Calculated properties

| Compound | Space group | System | Theory | Result | expt. |
|---|---|---|---|---|---|
| LaGa2 | P6/mmm | uniaxial strain ε = +2% along [1-100] | DFT-r2SCAN | a-axis lattice constant 4.356 Å; c 4.473 Å; calculated density 6.364 g/cm^3; average nearest-neighbor distance 2.775 Å; shortest bond length from Ga to its first coordination sphere 2.491 Å; d_max from Ga to its first coordination shell 2.519 Å | unstrained LaGa2 (AlB2 type, P6/mmm): a = 4.32, c = 4.4 Å |
| LiBiO2 | P4/nmm | - | HSE06+D3 | a-axis lattice constant 3.417 Å; c 9.481 Å; calculated density 7.436 g/cm^3; average nearest-neighbor distance 2.073 Å | - |
| CdAg3 | P63/mmc | -1.5% biaxial strain in the (0001) plane | DFT-r2SCAN | a-axis lattice constant 5.773 Å; c 4.919 Å; calculated density 10.20 g/cm^3; average nearest-neighbor distance 2.871 Å; shortest bond length from Ag to its first coordination sphere 2.866 Å; d_max from Ag to its first coordination shell 2.977 Å | - |
| KBaHgSb | P-43m | - | DFT-r2SCAN | a-axis lattice constant 8.358 Å; calculated density 5.675 g/cm^3; average nearest-neighbor distance 3.569 Å | - |
| ordered WPbS2.5Se1.5 | P3m1 | - | r²SCAN+rVV10 | a-axis lattice constant 3.570 Å; c 24.27 Å; calculated density 7.311 g/cm^3; average nearest-neighbor distance 2.588 Å; shortest bond length from W to its first coordination sphere 2.476 Å; d_max from W to its first coordination shell 2.581 Å | - |
| Pb3Sn2CdTe6 | C2/m | under 0.5 GPa | DFT-HSE06 | a-axis lattice constant 19.63 Å; lattice parameter b 4.502 Å; c 9.008 Å; calculated density 7.462 g/cm^3; average nearest-neighbor distance 3.131 Å; shortest bond length from Cd to its first coordination sphere 3.056 Å | - |
| alpha-carbon monoxide | - | under 1.5 GPa | HSE06+D3 | a-axis lattice constant 5.216 Å; calculated density 1.311 g/cm^3; average nearest-neighbor distance 1.130 Å; shortest bond length from C to its first coordination sphere 1.130 Å; d_max from C to its first coordination shell 1.130 Å; ΔV/V0 -19.56 % | CO (cubic, P213) at ambient pressure: a = 5.641 Å; CO (solid, P213) at ambient pressure: density 1.05 g/cm³ (corrected to 0 K) |
| Ru5Co7 | P3m1 | - | DFT-r2SCAN | a-axis lattice constant 2.623 Å; c 24.42 Å; calculated density 10.48 g/cm^3; average nearest-neighbor distance 2.518 Å | - |